First-principles data

Task: estimate the transition-state theory with Eckart tunneling on PW6B95-D3(BJ)//ωB97X-D3(BJ) result for the gas-phase oxidative insertion of Rh(Me-amd)(CO) into NH3 to form RhH(Me-amd)(NH2)(CO) (Me-amd: N,N'-dimethylacetamidinate) (remark: the same calculation in ωB97M-V missed its lab check on rates; may be far slower at low pressure; the pair may be trapped as a complex).
Answer: log10 of the rate constant in cm³ molecule⁻¹ s⁻¹ (100 °C, high-pressure limit) -16.0, log10 of the rate constant in cm³ molecule⁻¹ s⁻¹ (200 °C, high-pressure limit) -15.6, log10 of the rate constant in cm³ molecule⁻¹ s⁻¹ (300 °C, high-pressure limit) -15.2 and log10 of the rate constant in cm³ molecule⁻¹ s⁻¹ (400 °C, high-pressure limit) -15.0

Task: estimate the transition-state theory on HSE06-D3(BJ)//r2SCAN+rVV10 result for the reaction Mo(CO)6 → Mo(CO)5* + CO at a full inhibitor layer of isopropanol (bound by iPrOH + OH* → C3H7O* + H2O; 3.6 per nm²), less one molecule per cell, on a-Al2O3 with a surface OH coverage of 7.2 per nm² (surface cell area 1.11 nm², p = 10 Pa) (remark: not checked against measurements; one patch of a glass that a learned potential made; the slab has a lower form; with estimated vibrations).
Answer: log10 of the net rate per site in s⁻¹, ignoring competing reactions (150 °C) -11.8, log10 of the net rate per site in s⁻¹, ignoring competing reactions (250 °C) -9.6 and log10 of the net rate per site in s⁻¹, ignoring competing reactions (350 °C) -8.0

Q: What does PBE0-D3(BJ) on r2SCAN+rVV10 geometries give for the reaction Si-O + H2 → Si-H + H-O of one molecule with one Si-O bond in a-SiO2 (one bond selected for low E_TS, r = 1.62 Å, CN(attacked Si) = 4 O, CN(leaving O) = 2 Si, θ(Si–O–Si) = 132°) (remark: not checked against measurements; a learned potential made the glass)?
A: The energy of the molecule beside the bond before it reacts (relative to the free gas and the empty glass) is -0.13 eV.

Task: estimate the scalar-relativistic LDA result for an isolated neutral Zn–Br atom pair (pair energy minus the sum of the isolated-atom energies, lowest state found) (remark: not checked against measurements).
Answer: interaction energy (2 Å apart) -1.772 eV and interaction energy (2.2 Å apart) -2.230 eV

Task: estimate the rev-vdW-DF2 result for Rh(C2H4)2Cp adsorbed on Rh(211) precovered with 15.7 H per nm² (in-plane cell area 1.78 nm²).
Answer: net Bader charge on the adsorbate 0.42 e, work function change on adsorption -1.27 eV and highest harmonic wavenumber of the adsorbate 3151 cm-1

Task: estimate the HSE06 on r2SCAN+rVV10 geometries result for rock salt AlN with Ca on 4.17% of the cation sites and Hf on 4.17% of the cation sites (stress-free, one quasi-random Al44Ca2Hf2N48 cell) (remark: not checked against measurements).
Answer: highest filled level relative to the wurtzite phase's (aligned at the anions) 0.55 eV and lowest empty level relative to the wurtzite phase's (aligned at the anions) -0.15 eV

Task: estimate the CCSD(T)//ωB97X-D3(BJ) result for the gas-phase ligand exchange Ir(CH2CHCH2)(CO)3 + Al(CH3)3 → Ir(CH3)(CO)3 + Al(CH2CHCH2)(CH3)2 (remark: not checked against measurements).
Answer: reaction enthalpy at 298 K 55.1 kJ/mol

Q: What does ωB97M-V//ωB97X-D3(BJ) give for Co(CO)3⁺ formation from gas-phase CoBr(CO)3 (e⁻ + CoBr(CO)3 → Co(CO)3⁺ + Br + 2e⁻) (remark: not checked against measurements; a ground state's spin is unsure)?
A: The thermochemical threshold energy at 0 K is 9.90 eV.

Q: What does LDA give for Sr-doped m-HfO2 (P21/c), 3.12 cat% Sr, with 1.56% compensating O vacancies (in-plane cell vectors of the polar phase's (001) plane scaled by 0% biaxial strain, own orientation of lowest energy, one special quasi-random Hf31SrO63 cell) (remark: not checked against measurements)?
A: The mean static permittivity (at fixed strain) is 17.5, the static permittivity normal to the film (at fixed strain, with its long axis along the film's normal and its twofold axis in the film's plane) is 14.7, the mean optical permittivity is 4.95, the lowest principal static permittivity (at fixed strain) is 14.4, the middle principal static permittivity (at fixed strain) is 18.7 and the highest principal static permittivity (at fixed strain) is 19.3.

Task: estimate the r2SCAN+rVV10 result for a free-standing (100) film of 6 cation layers cut from polar orthorhombic (Pca21) HfO2 (polar axis c, at -1.5% biaxial strain, bare) (remark: not checked against measurements).
Answer: spacing between cation layers 1 and 2 (counted from the surface, mean of both faces) 2.681 Å, spacing between cation layers 2 and 3 (counted from the surface, mean of both faces) 2.662 Å and spacing between cation layers 3 and 4 (counted from the surface, mean of both faces) 2.654 Å

Q: What does r2SCAN+rVV10 give for polar orthorhombic (Pca21) ZrO2 with Y on 6.25% of the cation sites and compensating vacancies on 1.56% of the O sites ((111) film at +2% biaxial strain, one quasi-random Zr30Y2O63 cell, single domain, axis 1 the long one and 3 along the polarization as counted from fluorite)?
A: The clamped-ion piezoelectric constant e33 is 0.57 C/m², the internal-strain part of the piezoelectric constant e33 is -2.01 C/m² and the clamped-ion elastic constant C33 is 404 GPa.

Q: What does transition-state theory on r2SCAN+rVV10 give for the reaction [S]* + HfCpCl3 → Cl* + [S]Hf(C5H5)Cl2* (HfCpCl3 = trichloro(cyclopentadienyl)hafnium) at a full inhibitor layer of butanethiol (bound by BuSH → C4H9* + S* + ½ H2; 2.7 per nm²) on bare W(110) (1.48 nm² cell, gas at 10 Pa) (remark: not checked against measurements; an unconfirmed saddle; the top may be a constrained point on the way into the layer; with estimated vibrations)?
A: The log10 of the prefactor of the reaction from the adsorbed state in s⁻¹ (250 °C) is 12.2 and the log10 of the rate constant of the reaction from the adsorbed state in s⁻¹ (250 °C) is 3.3.